Q: What does ωB97M-V/SMD//B3LYP-D4 with no outer waters give for aqueous [MnF6]³⁻ (octahedral, quintet)?
A: The IAO-derived charge on the manganese atom is 1.79 e, the mean IAO charge of the coordinated fluorine atoms is -0.80 e and the net spin population (α − β) on Mn is 3.79.

Q: What does DD-PBE0 on HSE06 geometries give for an oxygen divacancy (VO–VO) in m-HfO₂ (-1 charge state, spin-1/2, at O sites with 4 and 4 Hf neighbors at average distances of 2.20 and 2.20 Å respectively, near-Ci symmetry)?
A: The summed spin population Σρ(Hf) is 0.74 electrons and the summed spin population Σρ(O) is 0.26 electrons.

Q: What does HSE06 on r2SCAN geometries give for an O atom (bonded to 3 In and 1 Ga; 3.64 Å from the defect) at interstitial H (charge -1; as a hydroxyl; nearest metals In at 2.5 Å, In at 2.5 Å, In at 2.8 Å, In at 3.0 Å and In at 3.1 Å) in amorphous In-Ga oxide (In:Ga = 3:1) (remark: such values missed their lab check; a learned potential made the glass; it may ionize in a larger cell; metals trap two of the electrons, and in HSE06 such forms are almost never as stable as charge +1; includes a lasting rearrangement of the glass)?
A: The C_Q(¹⁷O) is -2.51 MHz.

Q: What does r2SCAN + Boltzmann transport with a constant relaxation time give for ZrAs2 (Pnma) (r2SCAN structure, axes b < a < c) (remark: this method missed its lab check on Hall coefficients for a constant mean free path; the mean Hall coefficient's sign depends on the scattering that is assumed; so anisotropic that a polycrystal's value can lie far from the mean)?
A: The ordinary Hall coefficient for B ∥ a and ωcτ ≪ 1 at 295 K (RH < 0 for electrons) is 46.3 ×10⁻¹⁰ m³/C, the ordinary low-field Hall coefficient RH for B ∥ b at 295 K (negative for electrons) is -31.5 ×10⁻¹⁰ m³/C, the low-field ordinary Hall coefficient RH at 295 K for B ∥ c is 9.03 ×10⁻¹⁰ m³/C and the ordinary Hall effect (OHE) coefficient averaged over orientations at 295 K (weak field, negative for electrons) is 7.96 ×10⁻¹⁰ m³/C.